Calculated properties

orthorhombic Mo3WSe8 (Pmm2), neutral point defect Se_Mo (site 1 of 3), calculated in a cell of 24 atoms by r2SCAN+rVV10 -> average outward displacement of the defect's nearest neighbors 0.115 Å, maximum atomic displacement in the host lattice 0.169 Å